First-principles data

PW91 gives CuZnSe2 in R3m a density of states within about 0.2 eV of the Fermi level of 0.493 states/eV per atom and a mean Fermi velocity of 4.424 10⁵ m/s.
PBE predicts that VNiSi in F-43m has a density of states within about 0.2 eV of the Fermi level of 1.321 states/eV per atom, a mean Fermi velocity of 1.356 10⁵ m/s, a spin polarisation near the Fermi level of 83.67 % and a largest spin moment on one atom of 0.809 μB.
PBE gives NbWCo6 in P-6m2 (no spin) (remark: doubtful) a density of states within about 0.2 eV of the Fermi level of 1.013 states/eV per atom.
PBEsol gives BaCuInH6 in F-43m a density of states within about 0.2 eV of the Fermi level of 0.131 states/eV per atom.
r2SCAN gives PtSn4-type IrSn4 (ε_biax = -1.5% in the (001) plane) (remark: doubtful) a density of states within about 0.2 eV of the Fermi level of 0.392 states/eV per atom and an energy relative to the unstrained cell of 5.153 meV/atom.
PBEsol gives rock-salt titanium mononitride in Fm-3m (+0.8% uniaxial deformation along [001]) a density of states within about 0.2 eV of the Fermi level of 0.407 states/eV per atom, a mean Fermi velocity of 7.262 10⁵ m/s, an energy relative to the unstrained cell of 1.097 meV/atom and a uniaxial stress, positive in tension of 4.804 GPa.
LDA predicts that Ni2Cu3 in C2/m (ε_biax = -4.5% in the (001) plane) (remark: doubtful: the average over energy may be far from the value at the Fermi level itself, and can even change the other way) has a density of states within about 0.2 eV of the Fermi level of 0.721 states/eV per atom.
PBE predicts that PbSiAs2 in R3m has a density of states within about 0.2 eV of the Fermi level of 0.512 states/eV per atom.